Calculated properties

r2SCAN meta-GGA predicts that TaHf2C2P (P6_3mc) has a density of 12.04 g/cm³, an energy above competing phases of 23 meV/atom, a cohesive energy of 7.63 eV/atom and a states at Fermi level of 0.162 per eV per atom.